We ran DFT (PBEsol) on MoSn2 (P6222, hexagonal) (under biaxial strain of +1.6% in the (0001) plane) and found that its ΔE vs. the undeformed cell is 7.385 meV atom⁻¹ and its direction-averaged in-plane stress σip (positive for tension) is 3.724 GPa.

When MnZnTi2O6 (R3, rhombohedral) (under +2.25% shear between [1-100] and [11-20]) is calculated with rigid-ion Morse (force field), the ΔE vs. the undeformed cell is 1.611 meV atom⁻¹ and the σ_shear is 2.129 GPa.

We ran SevenNet-l3i5 (machine-learned potential) on Na3VO4 (I-42m, tetragonal) (under biaxial strain of +0.8% in the (001) plane) and found that its ΔE vs. the undeformed cell is 0.278 meV atom⁻¹ and its direction-averaged in-plane stress σip (positive for tension) is 0.351 GPa.

When Ga2AlAs3 (I-4m2) (+1% biaxial strain in the (001) plane) is calculated with GFN1-xTB (tight binding), the ΔE vs. the undeformed cell is 1.137 meV atom⁻¹ and the direction-averaged in-plane stress σip (positive for tension) is 0.757 GPa.